{"compound": "B20 nickel monosilicide", "system": "bismuth incorporated on the silicon sublattice, 1 in 16", "method": "PET-OMat-S (machine-learned potential)", "substitution energy [eV]": 2.9}
{"compound": "Ga2SiS", "space_group": "I-42d", "system": "Zn substituting for Ga, 1 in 20", "method": "HSE06", "remark": "doubtful: it includes the strain energy of another functional's geometry", "substitution energy [eV]": 0.9}
{"compound": "SSeSn", "space_group": "No. 186", "system": "indium incorporated on the tin sublattice, 1 in 8", "method": "MACE-MPA-0+D3(BJ) (machine-learned potential)", "substitution energy [eV]": 0.2}
{"compound": "Au4Ba2SbSn3", "space_group": "No. 21", "system": "lithium incorporated on the gold sublattice (site 1 of 3), 1 in 12", "method": "HSE06", "substitution energy [eV]": -0.1}
{"compound": "MoSeTe", "space_group": "Imm2", "system": "S substituting for Se (site 2 of 2), 1 in 8", "method": "LDA", "remark": "doubtful: it includes the strain energy of another functional's geometry", "substitution energy [eV]": -0.6}
{"compound": "ordered Hg0.75Zn0.25Te", "space_group": "No. 160", "system": "vanadium incorporated on the zinc sublattice, 1 in 4", "method": "r2SCAN+rVV10", "remark": "doubtful: it includes the strain energy of another functional's geometry", "substitution energy [eV]": 0.7}
{"compound": "aluminium", "space_group": "No. 139", "system": "magnesium at a substitutional site, 1 in 36", "method": "rev-vdW-DF2", "remark": "doubtful: it includes the strain energy of another functional's geometry", "substitution energy [eV]": 0.2}
{"compound": "Mo13Ti3", "space_group": "No. 38", "system": "vanadium incorporated on the molybdenum sublattice (site 6 of 7), 1 in 26", "method": "HSE06", "substitution energy [eV]": 0.0}
{"compound": "kutnohorite C2CaMnO6", "system": "bismuth incorporated on the manganese sublattice, 1 in 4", "method": "BEEF-vdW", "remark": "doubtful: it includes the strain energy of another functional's geometry", "substitution energy [eV]": 3.5}
{"compound": "Al6HfMgN8", "space_group": "No. 12", "system": "gallium incorporated on the aluminum sublattice (site 1 of 3), 1 in 12", "method": "r²SCAN", "substitution energy [eV]": 2.7}
{"compound": "rock-salt zinc monoxide", "space_group": "No. 225", "system": "niobium incorporated on the zinc sublattice, 1 in 16", "method": "HSE06", "remark": "doubtful: it includes the strain energy of another functional's geometry", "substitution energy [eV]": 1.0}
{"compound": "HfN6Ti3Zr2", "space_group": "No. 10", "system": "boron incorporated on the nitrogen sublattice (next to 4 Ti and 2 Zr), 1 in 12", "method": "r²SCAN", "substitution energy [eV]": 2.1}
{"compound": "Cu3AsSe4", "space_group": "I-42m", "system": "P substituting for Cu (site 2 of 2), 1 in 12", "method": "LDA", "remark": "doubtful: it includes the strain energy of another functional's geometry", "substitution energy [eV]": 1.4}
{"compound": "CoSi4", "space_group": "No. 152", "system": "nickel incorporated on the cobalt sublattice, 1 in 6", "method": "SevenNet-0 (machine-learned potential)", "substitution energy [eV]": 0.5}
{"compound": "Pt2Si", "space_group": "P31m", "system": "Re substituting for Pt (4-fold site), 1 in 18", "method": "HSE06", "substitution energy [eV]": 2.3}
{"compound": "rock-salt lead monoselenide", "space_group": "No. 225", "system": "zinc incorporated on the lead sublattice, 1 in 16", "method": "MACE-MPA-0 (machine-learned potential)", "substitution energy [eV]": 0.5}
{"compound": "N3WY", "space_group": "No. 6", "system": "sulfur incorporated on the nitrogen sublattice (site 2 of 3), 1 in 21", "method": "PBEsol", "substitution energy [eV]": 0.2}
{"compound": "NTiZr3", "space_group": "No. 166", "system": "oxygen incorporated on the nitrogen sublattice, 1 in 7", "method": "PBEsol", "substitution energy [eV]": -2.0}
{"compound": "C8Si5Ta3", "space_group": "No. 6", "system": "aluminum incorporated on the silicon sublattice (site 4 of 5), 1 in 10", "method": "PBEsol", "substitution energy [eV]": -0.5}
{"compound": "AuGa2Pd2", "space_group": "No. 127", "system": "cadmium incorporated on the gold sublattice, 1 in 6", "method": "BEEF-vdW", "remark": "doubtful: it includes the strain energy of another functional's geometry", "substitution energy [eV]": -0.1}
{"compound": "Al2In4NP5", "space_group": "No. 6", "system": "germanium incorporated on the phosphorus sublattice (site 4 of 5), 1 in 10", "method": "vdW-DF-cx", "remark": "doubtful: it includes the strain energy of another functional's geometry", "substitution energy [eV]": 1.4}
{"compound": "Au4Ga3GeSr2", "space_group": "No. 21", "system": "indium incorporated on the gallium sublattice (4-fold site), 1 in 9", "method": "MACE-MPA-0 (machine-learned potential)", "substitution energy [eV]": 0.2}
{"compound": "hafnium germanate", "space_group": "No. 88", "system": "titanium incorporated on the hafnium sublattice, 1 in 4", "method": "HSE06", "remark": "doubtful: it includes the strain energy of another functional's geometry", "substitution energy [eV]": 2.6}
{"compound": "HgSe2Te2Zn3", "space_group": "No. 160", "system": "indium incorporated on the zinc sublattice (site 2 of 3), 1 in 12", "method": "MACE-MPA-0 (machine-learned potential)", "remark": "doubtful", "substitution energy [eV]": 0.5}
{"compound": "potassium octahydridotriborate", "space_group": "No. 11", "system": "carbon incorporated on the boron sublattice (4-fold site), 1 in 12", "method": "r²SCAN", "substitution energy [eV]": 1.1}
{"compound": "fluorite-type PtAl2", "space_group": "Fm-3m", "system": "As substituting for Pt, 1 in 16", "method": "HSE06", "remark": "doubtful", "substitution energy [eV]": 1.4}
{"compound": "AgCa2Sn4Zn3", "space_group": "No. 21", "system": "bismuth incorporated on the tin sublattice (site 3 of 3), 1 in 12", "method": "optPBE-vdW", "remark": "doubtful: it includes the strain energy of another functional's geometry", "substitution energy [eV]": 0.2}
{"compound": "platinous sulfide", "space_group": "No. 84", "system": "hafnium incorporated on the platinum sublattice (site 1 of 3), 1 in 16", "method": "LDA", "remark": "doubtful: it includes the strain energy of another functional's geometry", "substitution energy [eV]": -1.8}
{"compound": "Cu4TeSe5", "space_group": "Pmmn", "system": "Sb substituting for Se (next to 4 Cu), 1 in 20", "method": "PBEsol", "substitution energy [eV]": 0.8}
{"compound": "hashemite (barium chromate(VI))", "system": "tungsten incorporated on the chromium sublattice, 1 in 8", "method": "r2SCAN+rVV10", "remark": "doubtful: it includes the strain energy of another functional's geometry", "substitution energy [eV]": -1.2}
{"compound": "Cu6O8Y", "space_group": "No. 225", "system": "nitrogen incorporated on the oxygen sublattice, 1 in 32", "method": "HSE06", "remark": "doubtful: it includes the strain energy of another functional's geometry", "substitution energy [eV]": 3.6}
{"compound": "Au4CaMgY2", "space_group": "No. 166", "system": "titanium incorporated on the calcium sublattice, 1 in 4", "method": "N12", "substitution energy [eV]": 0.8}